Compound & Symmetry & System & Functional & Remark & Energy per atom referenced to the R3-ordered phase with 100% unlike pairs [meV atom⁻¹] \\
\hline
rhombohedral cadmium chromium vanadium oxide CdCr$_{2}$VO$_{6}$ & R3 & 75% unlike-species pairs, R3 ordering & PET-OMat-S (machine-learned potential) & - & 9.013 \\
rhombohedral sodium lithium tantalum oxide NaLiTa$_{2}$O$_{6}$ & R3 & 23% unlike-species pairs, R3 ordering & LDA & doubtful: it includes the strain energy of another functional's geometry & 230.7 \\
rhombohedral potassium scandium indium bromide KScIn$_{2}$Br$_{6}$ & R3 & 60% unlike-species pairs, R3 ordering & HSE06 & doubtful: a label or description may not fit the structure that was computed & 1.315 \\
ScTi2VO6 & R3 & R3 order with 25% unlike pairs & PBEsol & doubtful & -7.072 \\